Calculated properties

AlIn$_3$O$_6$ (space group R$\bar{3}$, #148) (gap: HSE06, wavelength: 589, thickness: 500) was studied in r2SCAN+rVV10 with independent particles and HSE06's gap, at 589 nm, where its refractive index n at 589 nm (below the direct band gap) equals 1.97 and its Δn at 589 nm (for hν < direct E$_g$) equals 0.015.